First-principles data

| formula | symmetry | theory | result |
|---|---|---|---|
| hexagonal LaAlSn | #187 | r2SCAN meta-GGA | D(E<sub>F</sub>) 0.17 per eV per atom |
| orthorhombic NaBaGaSe<sub>3</sub> | #62 | r²SCAN+rVV10 | ΔE<sub>hull</sub> 0.0 meV atom⁻¹; E<sub>coh</sub> 3.92 eV atom⁻¹; mass per unit volume 4.63 g/cm^3 |
| beta-stannous pyrophosphate | #2 | r2SCAN meta-GGA | Sn 5s electron count per atom (filled states) 1.7; VBM-referenced center of mass of the occupied Sn 5s partial DOS -3.59 eV; Sn 5p electron count per atom (filled states) 1.0; VBM-referenced center of mass of the occupied Sn 5p partial DOS -3.86 eV; P 3p electron count per atom (filled states) 1.1; VBM-referenced center of mass of the occupied P 3p partial DOS -6.47 eV |
| Li2SrCl4 | I-42d | r2SCAN meta-GGA | ΔE<sub>hull</sub> 36 meV atom⁻¹; E<sub>coh</sub> 3.82 eV atom⁻¹; mass per unit volume 2.48 g/cm^3 |
| Ti2O(PO4)2·H2O | P21 | r2SCAN meta-GGA | electron density-of-states effective mass 16 m_0; effective density of states at the conduction band edge at room temperature 1.5e+21 per cm³; energy separation to the next conduction band 0.00 eV; hole eff. mass 3.7 m_0; m<sub>h</sub>* (DOS) 7.6 m_0; valence-band effective DOS at room temperature 5.2e+20 per cm³ |
| MnPd9Pt2 | P4/mmm | r2SCAN meta-GGA | μ_0M_s 0.50 T; spin polarisation P(E<sub>F</sub>) -34 % |
| monoclinic Sr<sub>2</sub>CuAu<sub>6</sub>Sn | #12 | r2SCAN meta-GGA | ρλ product along the least favorable axis 41.8 ×10⁻¹⁶ Ω m² |
| hexagonal Gd<sub>3</sub>Ag<sub>3</sub>Ge<sub>2</sub>Si | #189 | r2SCAN meta-GGA | ρλ product along the least favorable axis 303 ×10⁻¹⁶ Ω m² |
| monoclinic Mn<sub>2</sub>Al<sub>5</sub> | #12 | r2SCAN meta-GGA | free-carrier plasma frequency 3.12 eV; √⟨v_F²⟩ 3.83 ×10⁵ m/s; bulk resistivity × electron mean free path 20.7 ×10⁻¹⁶ Ω m²; smallest intraband plasma frequency 2.77 eV; maximum Drude plasma frequency 3.35 eV; product of bulk resistivity and mean free path (ρ<sub>0λ</sub>) along the optimal axis 18.1 ×10⁻¹⁶ Ω m² |
| FeCo3 | P4/nmm | r2SCAN meta-GGA | iron 3d density of states at the Fermi energy per eV per iron atom 0.29; cobalt 3d density of states at the Fermi energy per eV per cobalt atom 0.71 |
| monoclinic CsMnInCl<sub>4</sub> | #11 | r²SCAN+U+rVV10 shifted to the HSE06 gap | refractive index extrapolated to infinite wavelength 1.86; ion-clamped dielectric constant 3.47; index of refraction n for 589 nm light 1.93; zero-frequency electronic birefringence Δn(0) 0.047; double refraction for 589 nm light 0.069; Abbe no. 17 |
| orthorhombic ScZnInGa | #47 | r2SCAN meta-GGA | scandium 3d density of states at the Fermi energy per eV per scandium atom 0.59; zinc 3d density of states at the Fermi energy per eV per zinc atom 0.009; indium 5s density of states at the Fermi energy per eV per indium atom 0.024; indium 5p density of states at the Fermi energy per eV per indium atom 0.20; gallium 4s density of states at the Fermi energy per eV per gallium atom 0.022; gallium 4p density of states at the Fermi energy per eV per gallium atom 0.17 |